r²SCAN molecular dynamics run on fluorinated α-Al2O3(0001), with 5.1 terminal F and 5.1 bridging F per nm², recoil ejection of F from the surface, kick along the outward normal to the F atom, which has 3 F-Al bonds to the surface and lies 2.33 Å below the highest atom, 1.37 nm² cell at 0 K, one trajectory after a recoil of 14.99 eV finished: rise of the F (at 4.41 fs) = 0.54 Å, rise of the F (at 9.07 fs) = 1.07 Å, rise of the F (at 13.39 fs) = 1.52 Å, rise of the F (at 19.45 fs) = 2.03 Å, rise of the F (at 26.44 fs) = 2.52 Å, rise of the F (at 35.99 fs) = 3.06 Å
TASK on r²SCAN geometries run on In-site-doped InSb (F-43m) with 4.5×10²⁰ Mg atoms per cm³ (3.12% of that sublattice), periodic array of neutral dopants, at the undoped r2SCAN+rVV10 lattice, no spin-orbit coupling (remark: not checked against measurements) finished: number of free holes per dopant = 1
HSE06 hybrid DFT run on adsorbed Au atom on free-standing monolayer 2H-WSe2 under 2% biaxial compressive strain (remark: a charge is only barely stable; such values missed their lab check) finished: transition level above valence band (+1/0) = 0.10 eV, transition level below conduction band (+1/0) = 2.05 eV, transition level relative to the vacuum level (+1/0) = -5.30 eV
r2SCAN meta-GGA run on In-Ga-Zn oxide (amorphous, 1:1:2 metal atomic ratio), O atom (bonded to 1 In, 1 Ga and 2 Zn; 3.06 Å from the defect) at interstitial H (charge -1; as a hydroxyl; nearest metals Ga at 2.3 Å, Zn at 2.4 Å, In at 3.0 Å, Ga at 3.1 Å and In at 3.1 Å) (remark: such values missed their lab check; a learned potential made the glass; it may ionize in a larger cell; metals trap two of the electrons, and in HSE06 such forms are almost never as stable as charge +1) finished: quadrupole coupling C_Q of ¹⁷O = -3.06 MHz, field-gradient asymmetry η = 0.63
rev-vdW-DF2 run on solid Pt(C8H11O2)2 (C8H11O2 has SMILES CC(=O)C1=C([O-])CCCC1), molecular crystal, space group Pbca, 4 formula units per primitive cell, hypothetical packing copied from the Pd analogue (remark: this method missed its lab check on differences between like compounds; this functional's sublimation energies depend on the pseudopotentials) finished: static sublimation energy (no vibrations) = 169.5 kJ/mol, sublimation enthalpy at 298 K (estimated as the static energy minus 2RT) = 164.5 kJ/mol, energy to separate the crystal into unrelaxed molecules = 172.2 kJ/mol, energy change of a free molecule on relaxing from its shape in the crystal = -2.8 kJ/mol
ωB97M-V//ωB97X-D3(BJ) run on gaseous ZrCl2(NiPr2), name: dichloro(diisopropylamido)zirconium (remark: not checked against measurements) finished: adiabatic ionization energy (the cation is rearranged) = 6.28 eV
r2SCAN meta-GGA run on a-In-Ga-O (cation ratio In:Ga = 2:1), O atom (bonded to 3 In and 1 Ga; to 2 In and 1 Ga without the defect; 2.93 Å from the defect) at an O vacancy with one H 2.6 Å away (charge -1; as H on metal; the missing O was bonded to 3 In and 1 Ga; the metals nearest to the vacant site are In at 1.7 Å, Ga at 2.2 Å, In at 2.2 Å, Ga at 2.5 Å and Ga at 3.5 Å) (remark: not checked against measurements; a learned potential made the glass; metals trap two of the electrons, and in HSE06 such forms are almost never as stable as charge +1; without the cell's charged background, about 0.2 eV higher per unit of positive charge; with the core hole its sign may differ) finished: initial-state O 1s binding-energy shift (relative to its element's mean in the defect-free film) = 0.75 eV, initial-state O 1s binding-energy shift (relative to the same atom without the defect) = 0.08 eV
DFT-LDA run on wurtzite AlN with 6.25% Mg and 2.08% W on the cation sublattice, stress-free, one quasi-random Al44Mg3WN48 cell, lowest unconstrained path found for polarization reversal in 48 formula units (remark: not checked against measurements) finished: switching barrier = 78.3 meV per formula unit
RPBE run on Ru substituting for Ti at the coincidence interface of C54 TiSi2(001) with Ru(0001), one solute atom per 0.79 nm², matched at 1:3 surface cells, rotated by 29.9°, Ru strained by 2% and 1.4%, with a the shortest axis and c the longest (remark: the same calculation in r2SCAN missed its lab check; an idealized interface, with no sites tried inside the Ru; the conductor would break within itself first) finished: Rice-Wang change in the work of separation per solute atom (negative if embrittling) (solute on the Ru fracture surface) = 2.52 eV
RPBE//r²SCAN+rVV10 run on otherwise clean GaN(10-10) at ε_∥ = −1.5%, reaction H* + H* → H2(g) (recombinative desorption) at two bonded surface atoms (Ga-H and N-H), 1.28 nm² cell (remark: r2SCAN+rVV10 missed its lab check on barriers) finished: activation barrier = 2.45 eV, reverse barrier (from the adsorbed products) = 0.80 eV
r2SCAN meta-GGA run on In-Ga-Zn oxide (amorphous, 4:1:1 metal atomic ratio), O atom (bonded to 3 In and 1 Zn; 3.85 Å from the defect) at an O vacancy with one H 4.2 Å away (charge -1; as H on metal; the missing O was bonded to 1 In and 2 Ga; the metals nearest to the vacant site are Zn at 1.7 Å, In at 1.8 Å, In at 2.3 Å, In at 2.4 Å and Ga at 3.5 Å) (remark: not checked against measurements; a learned potential made the glass; metals trap two of the electrons, and in HSE06 such forms are almost never as stable as charge +1; without the cell's charged background, about 0.2 eV higher per unit of positive charge; with the core hole its sign may differ) finished: initial-state O 1s binding-energy shift (relative to its element's mean in the defect-free film) = 0.07 eV, initial-state O 1s binding-energy shift (relative to the same atom without the defect) = -0.12 eV
binary-encounter-Bethe (BEB) theory on G0W0 levels//ωB97X-D3(BJ) run on gaseous BeCl2, name: beryllium dichloride (remark: not checked against measurements) finished: electron-impact ionization rate coefficient (Maxwellian electrons, kT = 2 eV) = 1.1e-16 m³/s, electron-impact ionization rate coefficient (Maxwellian electrons, kT = 3 eV) = 1.3e-15 m³/s, electron-impact ionization rate coefficient (Maxwellian electrons, kT = 5 eV) = 1e-14 m³/s, electron-impact ionization rate coefficient (Maxwellian electrons, kT = 10 eV) = 5.7e-14 m³/s